Computed values

TlTaSe3 [P63mc]
functional: HSEsol
total magnetic moment per atom: 0.0 Bohr magnetons per atom